## unsaturated bond on a C atom bonded to three Si atoms, close to the interface of SiO2 on the polar faces of 4H-SiC, model 3, 0.7 Å into the 4H-SiC from interface 2, the C face, (000-1), of 4H-SiC against SiO2, total charge 0, reaction: C• + H2 → C-H + H
r2SCAN+rVV10 results
remark: one path at one site in one model; the same calculation in HSE06 missed its lab check
ΔEIS vs. DB⁰ + H2(g): -0.05 eV
energy at the top of the minimum-energy path relative to the unreacted neutral dangling bond and isolated H2: 0.24 eV
energy of the final state with respect to the neutral dangling bond plus free H2: 0.07 eV
asymptotic reaction energy (separated reactants to separated products): 0.18 eV